With harmonic transition-state theory on RPBE//rev-vdW-DF2, we obtain for the reaction SiCl3CH3* → SiCl2CH3* + Cl* on Si-terminated ZrSi2(021) (axes c < a < b) (remark: DFT didn't follow the whole path) a log10 of the backward rate constant in s⁻¹ (300 °C, per site at unit coverages) of -2.6 and a log10 of the reaction probability per collision from the gas (300 °C) of -13.3.
Calculations on the reaction Ge2H6(g) → GeH3* + GeH3* (dissociative adsorption) at the two atoms of one dimer (bare Ge and bare Ge) on otherwise hydrogen-terminated Ge(001) 2x1 surface (surface supercell of 2.56 nm²) with rev-vdW-DF2//r2SCAN+rVV10 (remark: not checked against measurements) yield an adsorption energy before reaction (negative if bound) of -0.49 eV and a reaction energy (from the separated reactants to the product, at the best site found) of -1.76 eV.
Calculations on a Cl_{i} center in RhSi in P213 with DFT (r2SCAN) (remark: not checked against measurements; a host atom left its site as it relaxed; may not be converged with the cell's size) yield a formation energy relative to that of Cl's most stable site (extreme Rh-rich limit, where a native defect costs no energy) of 4.96 eV, a formation energy relative to that of Cl's most stable site (extreme Si-rich limit, where a native defect costs no energy) of 3.58 eV and a formation energy relative to that of Cl's most stable site (chemical potentials midway between their two extremes) of 3.87 eV.
Calculations on an ordered alloy with Ge substituting for 1 of 16 Si atoms in Si in Fd-3m (neutral Si15Ge supercell, space group F-43m, uniaxial tension along [111], all other stress components relaxed) with DFT (r2SCAN) yield a strain energy (at 15% tensile strain) of 220.2 meV/atom, a strain energy (at 17.5% tensile strain) of 283.5 meV/atom, a strain energy (at 20% tensile strain) of 347.5 meV/atom and a strain energy (at 22.5% tensile strain) of 410.0 meV/atom.
Calculations on Li-Si co-doped wurtzite GaN with 8.33% Li and 16.7% Si on the cation sites (no applied stress, one SQS realization with cell contents Ga36Si8Li4N48) with hybrid DFT (HSE06) (remark: this method missed its lab check) yield a calculated band gap (counting any defect levels) of 2.46 eV.
Calculations on the reaction Mo(CH2CHCH2)(Cp)* → Mo(CH2CHCH2)* + (Cp)* on Mo(110) with r2SCAN+rVV10//rev-vdW-DF2 (remark: this method puts whole depositions too far uphill) yield a reaction energy (each species adsorbed separately) of -0.14 eV.
Calculations on the reaction Si-O + HF → Si-F + H-O of one molecule with one Si-O bond in amorphous phosphosilicate with a 1:8 phosphorus-to-silicon atom ratio (represented by Si32P4O74) (local environment of one typical 1.61 Å bond before the molecule approaches: 4 O around the attacked Si, 2 Si around the departing O, with a 162° bond angle at the latter) with r2SCAN+rVV10 (remark: the glass is a bond-switching model) yield a Bader charge of the attacked Si of 3.28 e and a Bader charge of the leaving O of -1.64 e.
With PBEsol ΔSCF on r2SCAN+rVV10 geometries, we obtain for a C atom (bonded to H and 3 F) of intact adsorbed CHF3 on pristine (0001) facet of α-phase Al2O3 (surface coverage 0.73 nm⁻²) (remark: its lab check passed, but had no case like this; less sure, as electrons probably drifted into a level that the hole pulls down) a core-level C 1s binding energy (from the vacuum level of the adsorbate-free surface, calibrated to one measured line) of 297.87 eV.
Calculations on an O atom (bonded to 2 In and 1 Ga; 3.19 Å from the defect) at interstitial H (charge +1; as a hydroxyl; nearest metals Zn at 2.3 Å, Zn at 2.4 Å, Ga at 2.5 Å, In at 2.9 Å and In at 2.9 Å) in a-In–Ga–Zn–O with cation ratio In:Ga:Zn = 2:1:3 with DFT (r2SCAN) (remark: such values missed their lab check; a learned potential made the glass) yield a quadrupole coupling C_Q of ¹⁷O of 4.09 MHz and a field-gradient asymmetry η of 0.27.
Calculations on O at the asymmetric 52.2° grain boundary (3 -4 0)/(2 -11 10) (Σ75) in CsCl-type RuAl (lowest arrangement found, 4.5 solute atoms per nm²) with DFT (PBEsol) (remark: not checked against measurements; the solute changed the boundary's structure; a lower structure may exist) yield a segregation energy from its most stable site in bulk RuAl (negative if bound) (mean per solute atom) of -2.12 eV.
Calculations on gaseous InMe2(NiPr2) (name: (diisopropylamido)dimethylindium) with B2GP-PLYP-D3(BJ)//ωB97X-D3(BJ) (remark: not checked against measurements) yield a vertical ionization energy of 7.23 eV, an adiabatic ionization energy of 6.61 eV, an adiabatic electron affinity of 0.25 eV and an anion vertical detachment energy of 0.97 eV.
With ωB97X-D3(BJ), we obtain for gaseous Se(OH)(OiPr)⁻ (doublet, anion of: hydroxo(isopropoxo)selenium) a zero-point energy of 2.988 eV.